Simulation summary

At the ωB97X-D3(BJ) level, the gas-phase protolysis PtH(CH3)(cod) + H2 → PtH2(cod) + CH4 (cod: 1,5-cyclooctadiene) shows a Pt-H distance (new bond in the first product) of 1.59 Å, a Pt-H Mayer bond order (new bond in the first product) of 0.91, a Hirshfeld charge on the Pt in the first product of 0.17 e, a H-C distance (new bond in the second product) of 1.10 Å and a H-C Mayer bond order (new bond in the second product) of 1.00.